Calculated properties

Crystal, Symmetry, Case, Theory, Calculated direct band gap [eV]
Hf2N2Se, P-3m1, on the lattice of Hf2N2S, DFT (r2SCAN), 2.164